We ran r2SCAN on r2SCAN+rVV10 geometries on a surface Mo atom (bonded to 10 Mo, and to O of the adsorbate; 0.1 Å above the adsorbate-free surface's top heavy atom) beside the adsorbed product of the step CoCp(CO)2 → Co(C5H5)(CO)* + CO* on bare Mo(110) (coverage 0.89 per nm²) (remark: the product may have lower forms) and found that its ground-state QTAIM charge of Mo is 0.20 e and its Bader charge of Mo with the core hole (hole charge included) is -0.23 e.